Simulation summary

Cm3SiS6Cl (P21) / r²SCAN / mean Bader basin volume (Cm): 19.3 Å³ / mean Bader basin volume (Si): 5.4 Å³ / mean Bader basin volume (S): 26.6 Å³ / mean Bader basin volume (Cl): 25.5 Å³
YPt3Al5 (Pnma) / r²SCAN / mean Bader basin volume (Y): 15.7 Å³ / mean Bader basin volume (Pt): 34.5 Å³ / mean Bader basin volume (Al): 6.8 Å³
Cs4Sc6CCl13 (I41/amd) / r²SCAN+rVV10 / mean Bader basin volume (Cs): 34.3 Å³ / mean Bader basin volume (Sc): 11.0 Å³ / mean Bader basin volume (C): 18.8 Å³ / mean Bader basin volume (Cl): 28.4 Å³
YScMg (P4/nmm) / r²SCAN / mean Bader basin volume (Y): 25.6 Å³ / mean Bader basin volume (Sc): 25.6 Å³ / mean Bader basin volume (Mg): 27.2 Å³